| compound | system | functional | remark | result |
|---|---|---|---|---|
| substitutional Cl at the O site in a-InGaZnO with In:Ga:Zn = 2:2:1 | in place of an O atom that had two Ga neighbors at 1.83 and 1.87 Å and one In neighbor at 2.19 Å | hybrid DFT (HSE06) | a learned potential made the glass; not checked against measurements; one site in one model | transition level below conduction band (+1/-1) -0.27 eV |
| wurtzite-type AlN with yttrium substituted on 33.3% of the cation sites | (0001) film, -3% biaxial strain, one Al32Y16N48 SQS | DFT (r2SCAN) | the same calculation in r2SCAN+rVV10 missed its lab check | electromechanical coupling kt² 5.1 % |